First-principles data

Formula & Case & Functional & Remark & Result \\
\hline
F on O's site in amorphous InGaZnO4 of low density (4.75 g/cm³) & at an O site originally bonded to Ga at 1.88 Å, Zn at 2.01 Å, In at 2.26 Å, In at 2.45 Å, Fermi level at the conduction band minimum, against ½F2 and ½O2 & HISS & a learned potential made the glass; not checked against measurements; one site in one model & E^f (q = +1) -0.40 eV; E^f (q = -1) -0.70 eV \\
cyclo[CCCH2CHCCHCHCH2] adsorbed on Rh(211) & - & rev-vdW-DF2 & this method missed its lab check & E_form using CH4 gas and H2 gas as references 7.31 eV \\
adsorbed O atom on O-precovered Ru(10-15), precoverage 8.9 × 10¹⁴ cm⁻² & 1.35 nm² cell & RPBE//rev-vdW-DF2 & the same calculation in rev-vdW-DF2 missed its lab check on clean surfaces; the layer rearranges into a higher form than its reference, and a lower one may exist; the search may have missed a lower arrangement of the layer & E_form using H2O gas and H2 gas as references 1.11 eV; E_ads − E_ads(clean surface), positive if weaker 1.57 eV \\
N* on Ir(111) with 5.8 pre-adsorbed CH* per nm² & 1.03 nm² cell & r2SCAN+rVV10//rev-vdW-DF2 & the same calculation in rev-vdW-DF2 missed its lab check on clean surfaces & E_form using NH3 gas and H2 gas as references 1.04 eV; E_ads − E_ads(clean surface), positive if weaker 0.52 eV \\
cyclo[CCH(O)CHCHCHCH]* on Mo(111) & - & r2SCAN+rVV10//rev-vdW-DF2 & the same calculation in rev-vdW-DF2 missed its lab check & E_form (ref. H2O(g), CH4(g), H2(g)) 5.14 eV \\